Relaxed structures from a DFT study of interstitial Zn at the Al core of the 30° Shockley partial in AlP (F-43m)

They can include metastable forms and reference structures, such as a clean host or a free molecule. Learned potentials proposed many of the starting structures, and made any amorphous part.

The defect in the perfect supercell (Al288P288Zn, charge +2), relaxed in r2SCAN:
577
Lattice="20.1282 -18.9771 0 20.1282 18.9771 0 0 0 15.4947" pbc="T T T"
P 20.124 -16.607 0.002
Al 22.373 -15.81 0.002
P 15.653 -13.418 0.006
P 22.363 -13.442 0
Al 24.603 -12.65 0.001
Al 17.895 -12.636 0.005
P 11.183 -10.278 0
P 17.893 -10.271 0.001
P 24.598 -10.28 0
Al 13.418 -9.482 0.001
Al 20.13 -9.481 0.001
Al 26.834 -9.492 0.001
P 13.419 -7.113 0
P 20.128 -7.112 0
P 26.832 -7.119 0.001
Al 8.95 -6.326 0
Al 15.656 -6.322 0
Al 22.363 -6.322 0
Al 29.063 -6.333 0.005
P 8.947 -3.954 -0.001
P 15.655 -3.951 0
P 22.362 -3.952 0
P 29.052 -3.958 0.006
Al 11.186 -3.162 0
Al 17.891 -3.161 0
Al 24.595 -3.161 0.001
Al 31.267 -3.156 0.034
P 4.476 -0.791 0.002
P 11.182 -0.79 0
P 17.891 -0.789 0
P 24.6 -0.79 0
Al 6.719 0.002 0.001
Al 13.42 -0.001 0
Al 20.127 0 0
Al 26.832 0.003 0.001
Al 33.54 0.005 0.028
P 6.71 2.373 0
P 13.418 2.372 0
P 20.128 2.373 0
P 26.836 2.373 0
Al 8.949 3.163 0
Al 15.655 3.158 0
Al 22.363 3.16 0
Al 29.067 3.168 0.001
Al 35.762 3.203 0.035
P 8.945 5.535 0
P 15.654 5.534 0
P 22.365 5.534 0
P 29.074 5.536 0
Al 11.182 6.321 0.001
Al 17.891 6.316 0.001
Al 24.601 6.323 0
Al 31.307 6.33 0.001
P 11.181 8.698 0
P 17.892 8.695 0.002
P 24.603 8.696 0
Al 13.417 9.477 0.002
Al 26.84 9.486 0
P 13.42 11.864 0.003
P 26.84 11.859 0
Al 22.376 12.642 -0.001
Al 17.985 15.747 0.158
Al 19.016 -15.803 1.944
P 19.011 -13.438 1.937
P 25.719 -13.441 1.937
Al 14.531 -12.635 1.945
Al 21.25 -12.645 1.938
P 14.536 -10.27 1.939
P 21.246 -10.277 1.937
P 27.954 -10.28 1.937
Al 10.065 -9.487 1.937
Al 16.774 -9.48 1.939
Al 23.482 -9.486 1.937
P 10.065 -7.117 1.936
P 16.773 -7.112 1.937
P 23.48 -7.115 1.937
P 30.19 -7.119 1.937
Al 12.302 -6.323 1.937
Al 19.01 -6.321 1.937
Al 25.714 -6.326 1.939
Al 32.421 -6.335 1.943
P 5.592 -3.955 1.934
P 12.301 -3.953 1.936
P 19.009 -3.951 1.937
P 25.712 -3.954 1.939
P 32.433 -3.958 1.935
Al 7.833 -3.163 1.935
Al 14.538 -3.162 1.937
Al 21.244 -3.161 1.937
Al 27.94 -3.161 1.945
P 1.113 -0.789 1.936
P 7.829 -0.791 1.938
P 14.536 -0.79 1.937
P 21.246 -0.79 1.937
P 27.956 -0.79 1.935
P 34.658 -0.786 1.95
Al 3.364 0.008 1.936
Al 10.068 0 1.937
Al 16.773 -0.001 1.937
Al 23.48 0 1.937
Al 30.186 0.007 1.94
P 3.355 2.375 1.938
P 10.063 2.372 1.937
P 16.773 2.372 1.937
P 23.483 2.372 1.936
P 30.19 2.374 1.936
P 36.907 2.37 1.934
Al 5.597 3.166 1.937
Al 12.301 3.16 1.937
Al 19.009 3.159 1.937
Al 25.716 3.163 1.937
Al 32.421 3.167 1.94
P 12.299 5.534 1.937
P 19.009 5.534 1.938
P 25.719 5.534 1.937
P 32.429 5.535 1.936
Al 7.828 6.325 1.937
Al 14.535 6.317 1.937
Al 21.246 6.32 1.935
Al 27.954 6.327 1.937
P 14.534 8.695 1.938
P 21.247 8.697 1.935
P 27.957 8.697 1.937
Al 10.06 9.483 1.938
Al 16.768 9.477 1.936
Al 23.486 9.482 1.936
P 16.77 11.864 1.936
P 23.485 11.858 1.936
Al 25.726 12.649 1.936
Al 34.651 -3.144 1.955
Al 36.879 0.008 1.955
Al 19.02 12.598 1.951
P 19.071 14.98 2.032
Al 21.3 15.822 1.951
Al 20.135 -18.965 3.878
P 20.131 -16.601 3.875
Al 22.371 -15.806 3.876
P 15.657 -13.441 3.872
P 22.366 -13.439 3.874
Al 17.893 -12.643 3.875
Al 24.604 -12.648 3.874
P 11.183 -10.279 3.873
P 17.892 -10.276 3.874
P 24.6 -10.278 3.874
Al 13.417 -9.482 3.877
Al 20.129 -9.484 3.874
Al 26.836 -9.489 3.874
P 13.418 -7.113 3.875
P 20.127 -7.114 3.874
P 26.836 -7.116 3.873
Al 8.95 -6.326 3.873
Al 15.655 -6.322 3.874
Al 22.363 -6.323 3.874
Al 29.069 -6.328 3.875
P 8.948 -3.954 3.872
P 15.654 -3.952 3.874
P 22.362 -3.952 3.875
P 29.075 -3.955 3.872
P 35.783 -3.958 3.87
Al 4.494 -3.161 3.877
Al 11.185 -3.162 3.872
Al 17.89 -3.161 3.874
Al 24.595 -3.162 3.876
Al 31.305 -3.162 3.878
P 4.472 -0.79 3.873
P 11.182 -0.79 3.874
P 17.891 -0.79 3.874
P 24.601 -0.79 3.873
P 31.307 -0.792 3.874
P 38.024 -0.788 3.87
Al 6.714 0.003 3.873
Al 13.42 -0.001 3.874
Al 20.127 0 3.874
Al 26.834 0.002 3.874
Al 33.53 0.012 3.89
P 6.709 2.373 3.874
P 13.418 2.372 3.874
P 20.127 2.372 3.874
P 26.837 2.372 3.874
P 33.547 2.376 3.874
Al 8.948 3.162 3.874
Al 15.654 3.159 3.874
Al 22.363 3.16 3.873
Al 29.069 3.166 3.875
Al 35.781 3.17 3.878
P 8.944 5.534 3.874
P 15.653 5.534 3.874
P 22.365 5.533 3.872
P 29.074 5.535 3.874
Al 11.181 6.321 3.874
Al 17.889 6.319 3.873
Al 24.601 6.322 3.873
Al 31.308 6.329 3.874
P 11.179 8.695 3.874
P 17.889 8.698 3.873
P 24.602 8.696 3.873
Al 13.413 9.479 3.876
Al 20.131 9.468 3.878
Al 26.84 9.487 3.873
P 20.139 11.844 3.885
P 13.416 11.856 3.875
P 26.84 11.859 3.873
Al 15.647 12.641 3.878
Al 22.376 12.642 3.876
P 22.384 15.018 3.885
Al 17.881 15.822 3.909
Al 19.014 -15.803 5.81
P 19.012 -13.437 5.81
P 25.719 -13.441 5.81
Al 14.536 -12.647 5.81
Al 21.25 -12.644 5.81
P 14.538 -10.279 5.81
P 21.247 -10.276 5.81
P 27.954 -10.28 5.81
Al 10.064 -9.488 5.811
Al 16.774 -9.484 5.81
Al 23.483 -9.485 5.81
P 10.064 -7.117 5.81
P 16.773 -7.114 5.81
P 23.482 -7.115 5.81
P 30.19 -7.119 5.81
Al 12.3 -6.322 5.81
Al 19.009 -6.323 5.81
Al 25.717 -6.325 5.81
Al 32.421 -6.333 5.811
P 5.604 -3.956 5.81
P 12.3 -3.951 5.81
P 19.008 -3.952 5.81
P 25.72 -3.953 5.81
P 32.427 -3.958 5.811
Al 7.84 -3.162 5.81
Al 14.537 -3.161 5.81
Al 21.243 -3.161 5.81
Al 27.953 -3.163 5.81
Al 34.653 -3.162 5.81
P 1.121 -0.789 5.81
P 7.827 -0.79 5.81
P 14.536 -0.79 5.81
P 21.246 -0.789 5.81
P 27.953 -0.791 5.811
P 34.668 -0.792 5.811
Al 3.363 0.006 5.81
Al 10.066 0 5.81
Al 16.773 -0.001 5.81
Al 23.481 0.001 5.81
Al 30.181 0.004 5.811
Al 36.897 0.012 5.81
P 3.356 2.374 5.81
P 10.063 2.372 5.81
P 16.772 2.372 5.81
P 23.482 2.373 5.81
P 30.192 2.373 5.811
P 36.905 2.376 5.811
Al 5.596 3.166 5.81
Al 12.301 3.16 5.811
Al 19.008 3.16 5.811
Al 25.716 3.163 5.811
Al 32.422 3.172 5.811
P 12.299 5.533 5.81
P 19.008 5.535 5.811
P 25.719 5.535 5.811
P 32.429 5.538 5.811
Al 7.828 6.325 5.81
Al 14.534 6.318 5.811
Al 21.247 6.313 5.811
Al 27.954 6.327 5.811
P 14.534 8.694 5.81
P 21.251 8.686 5.811
P 27.956 8.697 5.811
Al 10.06 9.483 5.81
Al 16.769 9.478 5.811
Al 23.487 9.48 5.81
P 16.772 11.858 5.81
P 23.489 11.855 5.811
Al 19.009 12.637 5.81
Al 25.728 12.648 5.81
P 19.022 15.015 5.81
Al 21.26 15.82 5.81
Al 20.135 -18.965 7.742
P 20.131 -16.6 7.746
Al 22.371 -15.806 7.745
P 15.657 -13.441 7.748
P 22.365 -13.439 7.747
Al 17.893 -12.643 7.746
Al 24.604 -12.648 7.747
P 11.183 -10.279 7.748
P 17.892 -10.276 7.747
P 24.601 -10.278 7.747
Al 13.417 -9.482 7.744
Al 20.129 -9.484 7.747
Al 26.836 -9.489 7.747
P 13.418 -7.113 7.746
P 20.127 -7.114 7.747
P 26.836 -7.117 7.747
Al 8.949 -6.326 7.748
Al 15.655 -6.322 7.747
Al 22.363 -6.323 7.747
Al 29.069 -6.328 7.746
P 8.948 -3.954 7.749
P 15.654 -3.952 7.747
P 22.362 -3.952 7.746
P 29.075 -3.955 7.748
Al 4.494 -3.161 7.744
Al 11.185 -3.162 7.748
Al 17.89 -3.161 7.747
Al 24.595 -3.161 7.744
Al 31.305 -3.162 7.744
P 4.472 -0.79 7.748
P 11.182 -0.79 7.747
P 17.891 -0.79 7.747
P 24.601 -0.79 7.748
P 31.307 -0.792 7.747
Al 6.714 0.003 7.748
Al 13.42 -0.001 7.747
Al 20.127 0 7.747
Al 26.833 0.002 7.747
Al 33.531 0.012 7.731
P 6.709 2.373 7.747
P 13.418 2.372 7.747
P 20.127 2.372 7.747
P 26.837 2.373 7.747
P 33.547 2.376 7.747
Al 8.948 3.162 7.747
Al 15.654 3.159 7.747
Al 22.363 3.16 7.748
Al 29.069 3.166 7.746
Al 35.781 3.17 7.743
P 8.944 5.534 7.747
P 15.653 5.534 7.747
P 22.365 5.533 7.749
P 29.074 5.535 7.747
Al 11.181 6.321 7.747
Al 17.889 6.319 7.748
Al 24.601 6.322 7.748
Al 31.308 6.329 7.747
P 11.179 8.695 7.747
P 17.889 8.698 7.748
P 24.602 8.696 7.748
Al 13.413 9.479 7.745
Al 20.131 9.469 7.744
Al 26.84 9.487 7.748
P 20.138 11.844 7.736
P 13.416 11.856 7.746
P 26.84 11.859 7.748
Al 15.647 12.641 7.743
Al 22.376 12.642 7.746
P 22.384 15.018 7.736
Al 17.881 15.822 7.71
P 35.783 -3.958 7.751
P 38.024 -0.788 7.751
P 19.071 14.98 9.588
Al 19.015 -15.803 9.678
P 19.011 -13.438 9.684
P 25.719 -13.441 9.684
Al 14.531 -12.635 9.675
Al 21.25 -12.645 9.683
P 14.536 -10.27 9.681
P 21.246 -10.277 9.684
P 27.954 -10.28 9.684
Al 10.065 -9.487 9.684
Al 16.774 -9.48 9.682
Al 23.482 -9.486 9.683
P 10.065 -7.117 9.684
P 16.773 -7.112 9.683
P 23.48 -7.115 9.684
P 30.19 -7.119 9.683
Al 12.302 -6.323 9.684
Al 19.01 -6.321 9.683
Al 25.714 -6.326 9.682
Al 32.421 -6.335 9.678
P 5.592 -3.955 9.686
P 12.301 -3.953 9.684
P 19.009 -3.951 9.684
P 25.711 -3.954 9.681
P 32.433 -3.958 9.687
Al 7.833 -3.163 9.686
Al 14.538 -3.162 9.684
Al 21.244 -3.161 9.683
Al 27.94 -3.161 9.675
Al 34.651 -3.144 9.667
P 1.113 -0.788 9.685
P 7.829 -0.791 9.683
P 14.537 -0.79 9.684
P 21.246 -0.79 9.684
P 27.957 -0.79 9.686
P 34.659 -0.786 9.672
Al 3.364 0.008 9.685
Al 10.068 0 9.684
Al 16.773 -0.001 9.684
Al 23.48 0 9.684
Al 30.186 0.006 9.681
Al 36.879 0.008 9.666
P 3.355 2.375 9.683
P 10.063 2.372 9.684
P 16.773 2.372 9.684
P 23.483 2.372 9.685
P 30.191 2.374 9.685
P 36.907 2.37 9.687
Al 5.597 3.166 9.684
Al 12.301 3.16 9.684
Al 19.009 3.159 9.684
Al 25.716 3.163 9.684
Al 32.421 3.167 9.681
P 12.299 5.534 9.684
P 19.009 5.534 9.683
P 25.72 5.534 9.684
P 32.429 5.535 9.686
Al 7.828 6.325 9.684
Al 14.535 6.317 9.684
Al 21.246 6.32 9.686
Al 27.954 6.327 9.684
P 14.534 8.695 9.683
P 21.247 8.697 9.687
P 27.957 8.697 9.684
Al 10.06 9.483 9.683
Al 16.768 9.477 9.685
Al 23.486 9.482 9.685
P 16.77 11.864 9.685
P 23.485 11.858 9.685
Al 19.02 12.598 9.67
Al 25.726 12.649 9.685
Al 21.3 15.822 9.67
Al 17.987 15.746 11.462
P 20.124 -16.607 11.618
Al 22.373 -15.81 11.619
P 15.652 -13.418 11.615
P 22.363 -13.442 11.62
Al 24.603 -12.65 11.62
Al 17.895 -12.636 11.616
P 11.183 -10.278 11.621
P 17.892 -10.271 11.62
P 24.598 -10.28 11.62
Al 13.418 -9.482 11.62
Al 20.13 -9.481 11.62
Al 26.834 -9.492 11.62
P 13.419 -7.113 11.621
P 20.128 -7.112 11.621
P 26.832 -7.119 11.62
Al 8.95 -6.326 11.621
Al 15.656 -6.322 11.621
Al 22.363 -6.322 11.62
Al 29.063 -6.333 11.616
P 8.948 -3.954 11.621
P 15.655 -3.952 11.621
P 22.362 -3.952 11.621
P 29.052 -3.958 11.615
P 35.798 -3.934 11.646
Al 4.484 -3.162 11.624
Al 11.186 -3.162 11.621
Al 17.891 -3.161 11.621
Al 24.595 -3.161 11.62
Al 31.267 -3.156 11.587
P 4.476 -0.791 11.618
P 11.182 -0.79 11.621
P 17.891 -0.79 11.621
P 24.6 -0.79 11.621
P 31.314 -0.789 11.627
P 38.006 -0.81 11.646
Al 0.029 0.007 11.632
Al 6.719 0.002 11.62
Al 13.42 -0.001 11.621
Al 20.127 0 11.621
Al 26.832 0.003 11.62
Al 33.54 0.005 11.593
P 6.71 2.373 11.621
P 13.418 2.372 11.621
P 20.128 2.372 11.621
P 26.836 2.373 11.621
P 33.547 2.369 11.627
Al 8.949 3.163 11.621
Al 15.655 3.158 11.621
Al 22.363 3.16 11.621
Al 29.067 3.168 11.62
Al 35.762 3.204 11.587
P 8.945 5.535 11.621
P 15.654 5.534 11.621
P 22.365 5.534 11.621
P 29.074 5.536 11.621
Al 11.182 6.321 11.62
Al 17.891 6.316 11.62
Al 24.601 6.322 11.621
Al 31.307 6.33 11.62
P 11.181 8.698 11.621
P 17.892 8.695 11.619
P 24.603 8.696 11.621
Al 13.417 9.478 11.619
Al 20.129 9.477 11.624
Al 26.84 9.486 11.621
P 13.42 11.864 11.618
P 20.13 11.864 11.625
P 26.84 11.859 11.621
Al 15.659 12.621 11.632
Al 22.376 12.643 11.622
P 22.362 15.019 11.625
Al 19.051 -15.774 13.558
P 19.017 -13.418 13.558
P 25.717 -13.442 13.558
Al 14.531 -12.637 13.558
Al 21.258 -12.635 13.558
P 14.537 -10.272 13.558
P 21.249 -10.27 13.558
P 27.948 -10.284 13.558
Al 10.065 -9.487 13.558
Al 16.774 -9.481 13.558
Al 23.486 -9.483 13.558
P 10.065 -7.117 13.558
P 16.773 -7.113 13.558
P 23.482 -7.113 13.558
P 30.173 -7.131 13.557
Al 32.406 -6.378 13.558
Al 12.302 -6.323 13.558
Al 19.01 -6.322 13.558
Al 25.716 -6.325 13.558
P 5.594 -3.956 13.558
P 12.301 -3.952 13.558
P 19.009 -3.951 13.558
P 25.714 -3.953 13.558
P 32.308 -3.997 13.558
Al 7.835 -3.162 13.558
Al 14.538 -3.162 13.558
Al 21.244 -3.161 13.558
Al 27.942 -3.16 13.558
Al 34.473 -3.233 13.559
Zn 36.894 -2.363 13.556
P 1.135 -0.785 13.558
P 7.828 -0.791 13.558
P 14.537 -0.79 13.558
P 21.246 -0.79 13.558
P 27.954 -0.79 13.558
P 34.696 -0.812 13.558
Al 3.384 0.01 13.558
Al 10.068 0 13.558
Al 16.773 -0.001 13.558
Al 23.48 0 13.558
Al 30.18 0.008 13.558
Al 36.903 0.207 13.558
P 3.355 2.376 13.558
P 10.063 2.372 13.558
P 16.773 2.372 13.558
P 23.482 2.372 13.558
P 30.19 2.375 13.558
P 36.902 2.502 13.558
Al 5.598 3.166 13.558
Al 12.301 3.159 13.558
Al 19.009 3.159 13.558
Al 25.716 3.163 13.558
Al 32.418 3.172 13.558
P 12.298 5.534 13.558
P 19.009 5.534 13.558
P 25.72 5.535 13.558
P 32.428 5.537 13.558
Al 7.827 6.321 13.558
Al 14.534 6.315 13.558
Al 21.246 6.318 13.558
Al 27.954 6.327 13.558
P 14.533 8.694 13.558
P 21.249 8.695 13.558
P 27.957 8.698 13.558
Al 10.054 9.473 13.558
Al 16.771 9.457 13.558
Al 23.488 9.481 13.558
P 16.773 11.843 13.558
P 23.487 11.857 13.558
Al 18.999 12.621 13.558
Al 25.727 12.648 13.558
P 18.982 15.043 13.558
Al 21.271 15.834 13.558
P 35.797 -3.935 15.471
Al 4.484 -3.162 15.491
P 31.314 -0.789 15.49
P 38.006 -0.81 15.47
Al 0.03 0.006 15.484
P 33.547 2.369 15.49
Al 20.129 9.477 15.492
P 20.13 11.864 15.491
Al 15.659 12.621 15.484
P 22.362 15.019 15.491
